r2SCAN+rVV10 predicts that the reaction Ru(tmm)(CO)3 → Ru(tmm)(CO)2* + CO* (Ru(tmm)(CO)3 = tricarbonyl(trimethylenemethane)ruthenium) at a full inhibitor layer of octylphosphonic acid (bound by OctPO3H2 → PC8H18O3* + ½ H2; 5.0 per nm²), less one molecule per cell, on clean TiN(100) surface (1.78 nm² cell) (remark: not checked against measurements; from a constrained structure, not a true saddle) has a transition-state energy relative to the separated reactants of 2.95 eV and a transition-state energy difference between the inhibited and uninhibited surfaces (inhibited − uninhibited, each at its best site) of 3.72 eV.
optB88-vdW//r2SCAN+rVV10 predicts that the reaction O-H* + SiMe2(C2H4CF3)(NMe2) → O-SiMe2(C2H4CF3)* + HNMe2 (SiMe2(C2H4CF3)(NMe2) = (dimethylamino)dimethyl(3,3,3-trifluoropropyl)silane) on amorphous HfO₂ with 6.7×10¹⁴ OH/cm² (1.19 nm² cell) (remark: r2SCAN+rVV10 missed its lab check on barriers; a higher saddle may lie on the way; one patch of a glass that a learned potential made) has an ETS − EIS, with the adsorbed state as initial state (IS) of 0.87 eV and a transition-state energy relative to the separated reactants of -0.56 eV.